Calculations on K2SnI6 in I4/m with HSE06 yield a computed band gap of 1.4 eV.
With r²SCAN, we obtain for Pb2(BO3)F in No. 146 a calculated density of 7.53 g/cm3 and a cohesive energy of the solid of 5.03 eV atom⁻¹.
With r²SCAN, we obtain for LiMgH3 in No. 161 a piezoelectric d coefficient for hydrostatic loading of 5.1 pC/N, a minimum principal piezoelectric strain coefficient for a field along the polar axis of 1.5 pC/N, a maximum shear-mode piezoelectric charge coefficient of 1.1 pC/N and a k²_max (thickness-shear mode) of 0.0 %.
Calculations on ZnNbF6 in No. 225 with r²SCAN (remark: the magnetic order is undecided) yield a largest atomic magnetic moment of 0.48 μB, a net magnetization of 0.00 T and an energy of the lowest non-ferromagnetic order relative to the ferromagnetic state of 0.0 meV per magnetic atom.